Simulation summary

We ran r²SCAN on Li$_{2}$LaAl$_{4}$ [R$\bar{3}$m, #166] and found that its formation enthalpy is -0.32 eV atom⁻¹.
We ran r²SCAN+rVV10 on Lu$_{4}$PbC$_{2}$Sb [P$\bar{6}$m2, #187] and found that its formation enthalpy is -0.79 eV atom⁻¹.
We ran r²SCAN+rVV10 on Zr3Rh2IrBi3 [P3m1, #156] and found that its formation enthalpy is -0.82 eV atom⁻¹.
We ran r²SCAN+rVV10 on CaPb$_{2}$Cl$_{6}$ [Immm, #71] and found that its formation enthalpy is -1.87 eV atom⁻¹.
We ran r²SCAN on alpha-B [R-3m] and found that its formation enthalpy is 0.00 eV atom⁻¹. In experiments on B (amorphous), the formation enthalpy is 0.9 kcal/mol, or 0.039 eV/atom (298.15 K, relative to beta crystalline boron).
We ran r²SCAN+rVV10 on CsBrClF [Cm, #8] and found that its formation enthalpy is -1.61 eV atom⁻¹.
We ran r²SCAN on Sc$_{2}$(CN$_{2}$)$_{3}$ [P6$_{3}$22, #182] and found that its formation enthalpy is -0.86 eV atom⁻¹.
We ran r²SCAN on KBi$_{3}$O$_{6}$ [R3, #146] and found that its formation enthalpy is -1.27 eV atom⁻¹.
When YbZr$_{3}$Cu$_{2}$ [P4/mmm, #123] is calculated with PBE, the formation enthalpy is -0.11 eV atom⁻¹.
We ran optB86b-vdW on Cs$_{3}$Au$_{3}$Hg [P$\bar{6}$2m, #189] and found that its formation enthalpy is -0.26 eV atom⁻¹.
When Pb$_{4}$SeBr$_{6}$ [Cm, #8] is calculated with r²SCAN+rVV10, the formation enthalpy is -0.96 eV atom⁻¹.
When CdAlBO$_{4}$ [I$\bar{4}$, #82] is calculated with r²SCAN, the formation enthalpy is -2.49 eV atom⁻¹.
We ran optB86b-vdW on Li$_{7}$Cu$_{4}$Cl$_{3}$ [Cmmm, #65] (spin-unpolarized) and found that its formation enthalpy is -0.80 eV atom⁻¹.
We ran PBEsol on PdAu3Tl2Sb2 [Pm] and found that its formation enthalpy is -0.06 eV atom⁻¹.
We ran r²SCAN on Mg$_{6}$Cd$_{2}$Ga [P$\bar{6}$2m, #189] and found that its formation enthalpy is -0.12 eV atom⁻¹.
When ThSbTe [P4/nmm, #129] is calculated with r²SCAN+rVV10, the formation enthalpy is -1.23 eV atom⁻¹.
We ran r²SCAN+D4 on La2O2(SO4) [C2/c] and found that its formation enthalpy is -3.01 eV atom⁻¹.
We ran r²SCAN on TcP [P$\bar{6}$m2, #187] and found that its formation enthalpy is -0.55 eV atom⁻¹.
When PbBiHg$_{2}$F$_{7}$ [Cmcm, #63] is calculated with HSE06, the formation enthalpy is -1.95 eV atom⁻¹.
We ran r²SCAN on LiHg$_{2}$S$_{2}$I [Cmc2$_{1}$, #36] and found that its formation enthalpy is -0.61 eV atom⁻¹.
When ScGe$_{2}$Cl$_{6}$F [P$\bar{6}$m2, #187] is calculated with rev-vdW-DF2, the formation enthalpy is -1.51 eV atom⁻¹.
We ran r²SCAN+rVV10 on LiLaSn$_{2}$ [Cmcm, #63] and found that its formation enthalpy is -0.74 eV atom⁻¹.
When Na$_{3}$PO$_{4}$ [I$\bar{4}$2m, #121] is calculated with r²SCAN+rVV10, the formation enthalpy is -2.36 eV atom⁻¹. In experiments on Na3PO4 (tetragonal, P-421c), the formation enthalpy is -1917 kJ/mol (298 K).
When Li8HfO6 [R-3] is calculated with r²SCAN, the formation enthalpy is -2.40 eV atom⁻¹.